Task: estimate the RPBE//rev-vdW-DF2 result for surface decomposition of CH<sub>2</sub>NH<sub>2</sub>* to CH<sub>2</sub>NH* + H* on the Si termination of Mo<sub>5</sub>Si<sub>3</sub>(110).
Answer: E<sub>a</sub> from the adsorbed reactant 1.17 eV

Q: What does rev-vdW-DF2 give for the band of the Si-O stretch of O bonded to Hf and Si (one mode per cell) at the reacting site after the step O-H* + SiCl4 → O-SiCl3* + HCl on OH-covered monoclinic HfO<sub>2</sub>(-111) (2.3 terminal OH nm⁻², 2.3 bridging OH nm⁻²) (1.3 nm² cell) (remark: such values missed their lab check in r2SCAN+rVV10; the product may have lower forms)?
A: The ω<sub>harm</sub> is 879 cm-1.

Task: estimate the r²SCAN result for diffusion of interstitial cobalt in 3C-SiC (space group F-43m) (path: the lowest for long-range travel, charge +1) (remark: not checked against measurements).
Answer: E<sub>mig</sub> 2.22 eV, volume of migration, defined as +∂E<sub>m</sub>/∂p 3.8 Å3, biaxial strain sensitivity of the activation energy for migration, (001) plane, tension positive, signed minimum over orientations -102 meV/%, dE_m/dε for in-plane biaxial strain, (001) plane (ε > 0 in tension, max. over orientations) -39 meV/%, lowest (signed) strain coefficient of the migration energy among orientations, under uniaxial tension along [110] -125 meV/% and largest (most positive) strain coefficient of the migration energy among orientations, under uniaxial tension along [110] 45 meV/%

Task: estimate the PBEsol ΔSCF on r2SCAN+rVV10 geometries result for a C atom (bonded to 3 H and Ga; C-Ga 1.96 Å) of intact adsorbed GaMe3 on GaAs(110) (clean surface) (coverage 0.74 per nm²) (remark: its lab check passed, but had no case like this; at best metastable, as a reacted form is lower).
Answer: E<sub>B</sub>(C 1s) (adsorbate-free surface E<sub>vac</sub> = 0, calibrated to one experimental line) 288.24 eV

Task: estimate the r²SCAN result for an O atom (bonded to 1 Ga and 2 Zn; 2.62 Å from the defect) at an O vacancy holding two H (charge +2; as one H on metal and a hydroxyl; the missing O was bonded to 1 Ga and 3 Zn; nearest metals Ga at 1.6 Å, Zn at 2.1 Å, Zn at 2.1 Å, Zn at 2.6 Å and In at 3.4 Å) in amorphous multicomponent oxide with In, Ga and Zn cations in a mole ratio of 1:3:6 (remark: such values missed their lab check; a learned potential made the glass).
Answer: ¹⁷O C_Q -4.82 MHz and EFG asymmetry parameter η 0.87

Task: estimate the PBEsol on r2SCAN geometries result for one impact of a neutral 50 eV Ar atom on clean (0001)-oriented ruthenium surface (incident along the normal, aimed at a point 0.1 Å from the highest Ru atom, on a line that passes 0.10 Å from Ru at the top and 1.48 Å from Ru 2.0 Å below the top, slab at 0 K) (remark: not checked against measurements; one trajectory, not a mean).
Answer: net energy change of the relaxed slab plus any departed species at rest, relative to the pristine slab and the free projectile 9.53 eV

Task: estimate the RPBE at r2SCAN's lattice result for the complex formed by a substitutional carbon impurity at the nitrogen site and a boron monovacancy in BN (space group F-43m) (charge -2, C3v symmetry, atom: the defect's C, with 3 B as neighbours).
Answer: highest local vibrational mode (LVM) frequency with only this atom allowed to move 966 cm-1

Task: estimate the harmonic transition-state theory on r2SCAN+rVV10//rev-vdW-DF2 result for *MoOCl<sub>4</sub> → *MoOCl<sub>3</sub> + *Cl on Mo(110) predosed with oxygen to 10.7 atoms nm⁻² (1.12 nm² cell) (remark: the same calculation in rev-vdW-DF2 missed its lab check on clean surfaces' barriers; the layer rearranges into a higher form than its reference, and a lower one may exist; an adsorbed state may be short-lived; it may split as it lands; a ligand has nearly left the adsorbed molecule; the layer has a lower arrangement that the search missed; the barrier may be far too high, as the path may not begin at the reactant's lowest pose; a lower path, on which other bonds change too, may exist).
Answer: base-10 logarithm of the per-site reverse rate constant in s⁻¹ at 300 °C and unit coverages -7.0

Task: estimate the r²SCAN result for the 102 O atoms in amorphous ternary oxide containing gallium and zinc in a mole ratio of 5 to 1 (defect-free, quenched sample 5) (remark: not checked against measurements; a learned potential made the glass).
Answer: σ of the initial-state O 1s CLS over atoms 0.34 eV, minimum initial-state O 1s binding energy shift relative to the mean -1.28 eV and maximum initial-state O 1s binding-energy shift relative to the mean over these atoms 0.77 eV

Task: estimate the ωB97M-V//r2SCAN+rVV10 result for the ligand transfer F* + SiCl2(CH3)2 → Cl* + SiFCl(CH3)2, which hands Cl to a top Ga atom (originally bonded to 3 F and 2 O) on fluorinated beta-Ga<sub>2</sub>O<sub>3</sub>(010), 11.6 F/nm² (1.37 nm² cell) (remark: not checked against measurements; the ligand ends on another atom; the surface is metastable, as it has a lower form).
Answer: overall reaction energy, separated reactants to separated products -0.83 eV and E<sub>des</sub> of the gaseous product 0.39 eV

Task: estimate the harmonic transition-state theory on optB88-vdW//rev-vdW-DF2 result for the MoCl<sub>4</sub>* → MoCl<sub>3</sub>* + Cl* step on Si-terminated Mo<sub>3</sub>Si(110) at a N(CH<sub>3</sub>)<sub>2</sub> precoverage of 3.7 nm⁻² (1.35 nm² cell) (remark: the same calculation in rev-vdW-DF2 missed its lab check on clean surfaces' barriers; the layer rearranges into a higher form than its reference, and a lower one may exist; the search may have missed a lower arrangement of the layer; may be too fast, as any rise to the separated fragments isn't counted).
Answer: log10 of the forward rate coefficient in s⁻¹ at 200 °C 7.3, log10 of the forward rate coefficient in s⁻¹ at 300 °C 8.3, log10 of the forward rate coefficient in s⁻¹ at 400 °C 9.0 and log10 of the reactive sticking probability at 300 °C, assuming no blocking by the layer 0.0

Task: estimate the rev-vdW-DF2 result for the reaction Ir(cyclo[C(CH<sub>2</sub>)CHCHCHCH])* → Ir* + cyclo[C(CH<sub>2</sub>)CHCHCHCH]* on Ir(211) precovered with 3.7 O per nm² (1.09 nm² cell) (remark: the barrier may be far too high, as the path may not begin at the reactant's lowest pose; the layer rearranges into a higher form than its reference, and a lower one may exist; DFT didn't follow the whole path).
Answer: Ir-C bond length in the transition state (breaking bond) 2.43 Å, ν‡ (magnitude of the imaginary frequency, fixed slab) 72 cm-1, transition-state net Bader charge of the adsorbate -0.10 e and change in forward activation energy on including zero-point energy -0.09 eV

Task: estimate the ωB97M-V/SMD//B3LYP-D4 with 12 explicit outer waters result for the aqueous species Y(C<sub>2</sub>O<sub>4</sub>)<sub>2</sub>(H<sub>2</sub>O)<sub>4</sub>⁻ (dodecahedral, singlet, ligand bound by 4 carboxyl O; ligand, in any protonation state: oxalate).
Answer: combined IAO charge of all outer-sphere H2O molecules -0.13 e

Q: What does DD-PBE0 on HSE06 geometries give for a substitutional rhodium impurity at the aluminum site in sapphire (Al<sub>2</sub>O<sub>3</sub>) (charge -3, spin 1/2, about C1 symmetry, nucleus: O with 3 Al at 1.79 to 1.86 Å and 1 Rh at 2.12 Å, 2.12 Å from the atom with the most spin) (remark: this charge is never the stable one)?
A: The a<sub>iso</sub>(¹⁷O) is -41.6 MHz, the A<sub>dip</sub>(¹⁷O) (A∥ = A<sub>iso</sub> + 2A_dip) is -9.22 MHz, the ¹⁷O nuclear quadrupole coupling e²Qq/h is -1.42 MHz and the atomic spin population (Voronoi partitioning) is 0.050 electrons.

Q: What does r2SCAN+rVV10 give for a shorted capacitor of polar (Pca21) Hf0.5Zr0.5O2 (001) between W(110) electrodes (8 cation planes thick, ordered alloy, bcc W strained to fit the film, abrupt single-domain model, polarization counted from cubic fluorite, with Ta in place of the metal of the electrode's first plane at its top interface, polarized toward the top interface, at the interface that the polarization points toward) (remark: not checked against measurements)?
A: The N<sub>contacts</sub>/A for O(film)–Ta(electrode) is 12.6 per nm², the min. contact length (film O to electrode Ta) is 2.04 Å, the mean interfacial bond length between film O and electrode Ta is 2.21 Å, the N<sub>contacts</sub>/A for Hf(film)–Ta(electrode) is 17.7 per nm², the min. contact length (film Hf to electrode Ta) is 2.90 Å and the mean interfacial bond length between film Hf and electrode Ta is 3.49 Å.

Task: estimate the GGA-PBEsol result for In_4 on bare Si(100)-p(2×2) featuring buckled surface dimers, no passivation (unreacted with the surface) (remark: the same calculation in r2SCAN+rVV10 missed its lab check; the flat form isn't level).
Answer: E(heaped or upright) − E(flat-lying) 1.70 eV